Compound & Space group & System & Theory & Remark & Result \\
\hline
NiAl & Pm-3m & Ar migration by the interstitial mechanism, at the highest saddle for diffusion in three dimensions, Ar next to 2 Ni and 3 Al, host Al displaced off the lattice sites & r²SCAN & - & Bader charge of Ar -0.53 e; Bader volume of Ar 13.9 Å³ \\
SiBCN glass (H atomic fraction 8%, model stoichiometry Si$_{28}$B$_{24}$N$_{54}$C$_{8}$H$_{10}$) & - & one Ar atom, at rest in the deepest energy well of a single cell, centered 2.57 Å from the closest atom of the undisturbed matrix, with a closest contact of 2.59 Å between Ar and H & r²SCAN+rVV10 & the glass is a bond-switching model & Bader charge of Ar -0.02 e; largest displacement of an atom of the glass 0.06 Å; strain energy of the glass 0.01 eV \\
Nb$_{2}$O$_{5}$ in non-crystalline form & - & one Ar atom, at rest in the deepest energy well of a single cell, centered 2.98 Å from the closest atom of the undisturbed matrix, with a closest contact of 3.15 Å between Ar and O & r²SCAN+rVV10 & a learned potential made the glass; bonds of the glass change & Bader charge of Ar 0.00 e; largest displacement of an atom of the glass 0.47 Å; strain energy of the glass 0.02 eV \\
GeS$_{2}$ in non-crystalline form & - & one Ar atom, at the TS, bottleneck of one cell, d(center–nearest atom) = 2.17 Å in the unperturbed host, guest–host d$_{min}$ = 3.23 Å for Ar···S & r²SCAN+rVV10 & a learned potential made the glass; the top is approximate, as no saddle converged & Bader charge of Ar -0.03 e; largest displacement of an atom of the glass 1.41 Å; strain energy of the glass 0.51 eV \\